Calculated properties

Li2Pd3Ag4 (space group C2/m, #12); DFT (r2SCAN); nearest neighbours (Li–Pd): 2.70 Å; nearest neighbours (Li–Ag): 2.77 Å; nearest neighbours (Pd–Ag): 2.77 Å
HfMnZn11 (space group C2/m); DFT (r2SCAN); nearest neighbours (Zn–Zn): 2.51 Å; nearest neighbours (Mn–Zn): 2.54 Å; nearest neighbours (Hf–Zn): 3.00 Å
InGaF4 (space group C2/c); DFT (r2SCAN); nearest neighbours (Ga–F): 1.84 Å; nearest neighbours (In–F): 2.54 Å
Mg8In2Ga3 (space group Cmmm, #65); DFT (r2SCAN); nearest neighbours (Mg–Ga): 2.84 Å; nearest neighbours (Mg–In): 2.88 Å